DFT results

According to EAM (force field), Pd3Cu [Pmmm] (remark: without LO-TO splitting) has a highest phonon wavenumber at q = 0 (without LO–TO splitting) of 225 cm^-1.

At the MACE-MPA-0 (machine-learned potential) level, V₂KO₅ [Pmmn] (remark: without LO-TO splitting) shows a highest phonon wavenumber at q = 0 (without LO–TO splitting) of 965 cm^-1.

At the PET-OMat-S (machine-learned potential) level, Fe2CoMn [P2/m] (remark: without LO-TO splitting) shows a highest phonon wavenumber at q = 0 (without LO–TO splitting) of 306 cm^-1.

At the PET-OMat-S (machine-learned potential) level, NiCoMn₂ [P4/mmm] (remark: without LO-TO splitting) shows a highest phonon wavenumber at q = 0 (without LO–TO splitting) of 264 cm^-1.

At the DFT (r2SCAN) level, LiMgAgSn [F-43m] (remark: without LO-TO splitting) shows a highest phonon wavenumber at q = 0 (without LO–TO splitting) of 304 cm^-1.

At the DFT (PBEsol) level, hcp Ag [P6₃/mmc] (+3% biaxial strain in the (0001) plane) (remark: without LO-TO splitting) shows a highest phonon wavenumber at q = 0 (without LO–TO splitting) of 177 cm^-1.

According to PET-OMat-S+D3(BJ) (machine-learned potential), HfSSe [P3̄m1] (at 2 GPa) (remark: without LO-TO splitting) has a highest phonon wavenumber at q = 0 (without LO–TO splitting) of 329 cm^-1.

According to DFT (PBEsol), a 2D form of MoS₂ (+2% biaxial strain in its plane) (remark: without LO-TO splitting) has a highest phonon wavenumber at q = 0 (without LO–TO splitting) of 463 cm^-1.

At the PET-OMat-S (machine-learned potential) level, AlMoTiC [P3̄m1] (at 2 GPa) (remark: without LO-TO splitting) shows a highest phonon wavenumber at q = 0 (without LO–TO splitting) of 662 cm^-1.

According to SevenNet-0 (machine-learned potential), OsMnTi₂ [Fm3̄m] (at 4.5 GPa) (remark: without LO-TO splitting) has a highest phonon wavenumber at q = 0 (without LO–TO splitting) of 251 cm^-1.

At the PBE+D3(BJ) level, Al₂SeS [P6̄m2] (+0.75% biaxial strain in the (0001) plane) (remark: without LO-TO splitting) shows a highest phonon wavenumber at q = 0 (without LO–TO splitting) of 479 cm^-1.

At the PBE+D3(BJ) level, HgCdSTe [P3m1] (-0.5% uniaxial strain along [0001]) (remark: without LO-TO splitting) shows a highest phonon wavenumber at q = 0 (without LO–TO splitting) of 255 cm^-1.